Computed values

amorphous mixed oxide of indium, gallium and zinc in the atomic proportions 1:1:4, O atom (bonded to 2 In and 2 Zn; 2.54 Å from the defect) at an O vacancy (charge +2; the missing O was bonded to 2 In and 2 Zn; nearest metals Zn at 2.2 Å, Zn at 2.2 Å, Ga at 2.7 Å, In at 2.8 Å and In at 2.9 Å) | HSE06 on r2SCAN geometries (remark: such values missed their lab check; a learned potential made the glass) | nuclear quadrupole coupling constant C_Q of ¹⁷O -3.59 MHz
C-type Y2O3, Sb dopant on an Y site, Y site in a shell of 6 O, mean radius 2.28 Å, charge states -1 and -2 with net moments of 1 μB and 0 μB respectively | HISS (remark: one charge is never the lowest (negative U); the host also self-traps holes; such values missed their lab check) | vertical luminescence energy for valence-band hole capture, initial defect charge -2 3.71 eV | vertical photoionization energy for hole emission from charge state -1 6.06 eV
initially bare Ag(100), after adsorbing 18.1 F per nm², reaction F(g) → F(surface), 1.33 nm² cell | r2SCAN+rVV10 (remark: this method missed its lab check; a rebuilt layer, which a real surface needn't reach) | average reaction energy from zero to this coverage -3.52 eV
the reaction SiH3N(CH3)2* → N(CH3)2* + SiH3* on Ni/Si-terminated NiSi(111) precovered with 1.7 CH2CHCH2 per nm², 1.16 nm² cell | r2SCAN+rVV10//rev-vdW-DF2 (remark: the same calculation in rev-vdW-DF2 missed its lab check on clean surfaces' barriers; an adsorbed state may be short-lived) | forward activation barrier from the adsorbed reactant 0.22 eV